DFT results

Formula & Symmetry & Case & Functional & Bulk resistivity at room temperature [micro-ohm cm] \\
\hline
ZrMoN & Pmn2$_1$, orthorhombic & lattice parameters set to TiMoN values & r2SCAN & 19.9 \\